Calculated properties

La3Ti4O12 in Amm2, no. 38, neutral hydrogen in an interstitial position, 38-atom cell by DFT (r2SCAN) → largest shift of a host atom 0.452 Å
V5Al in Cmmm by DFT-PBEsol → bulk modulus 179 GPa
SrLa2SnO6 in P2_1/c, no. 14 by MACE-MPA-0 (machine-learned potential) → volume 16.2 Å³/atom
ZrNi2Si2 in I4/mmm, no. 139, magnesium incorporated on the nickel sublattice, 1 in 10 by DFT (r2SCAN) → lattice constant a 3.750 Å, lattice constant c 9.865 Å, mean distance from the doped site to its 4 nearest neighbours 2.437 Å, change in volume per atom 2.329 %
Nb2WSi6 in C222, no. 21, neutral niobium-on-tungsten antisite, 36-atom cell by mBEEF → density of states within about 0.4 eV of the Fermi level 0.299 states/eV per atom
Mg5Al9 in R-3m, no. 166, neutral magnesium-on-aluminum antisite (site 1 of 3), 56-atom cell, Mg-rich by DFT-PBEsol → formation energy 0.26 eV
BaCaTe4 in P4/nbm by TPSS (remark: doubtful: it includes the strain energy of another functional's geometry) → formation energy -1.22 eV/atom
MoW5Fe2S8 in P1, no. 1 by DFT (r2SCAN) → density 8.425 g/cm³, mean distance to the nearest neighbour 2.410 Å, lattice constant a 6.490 Å, lattice constant b 6.515 Å, lattice constant c 6.543 Å, mean distance from Mo to its 9 nearest neighbours 2.592 Å
Ga5N3Se3 in Pmm2, no. 25 by DFT-PBEsol → reflectance at 589 nm 29.51 %, refractive index at 589 nm 3.282, extinction coefficient at 589 nm 0.536, refractive index at 193 nm 2.066, extinction coefficient at 193 nm 2.125
InGa4PAs4(11-20) in R3m, no. 160, 8.1 Å film by r2SCAN+D3(BJ)-ATM → ionization potential 5.28 eV
Pt5TlAs in P4/mmm, no. 123, neutral platinum-on-arsenic antisite, 28-atom cell by DFT (r2SCAN) → density of states within about 0.4 eV of the Fermi level 0.521 states/eV per atom
Na2LaYTe4 in P2/m, no. 10 by DFT-PBEsol → volume 32.1 Å³/atom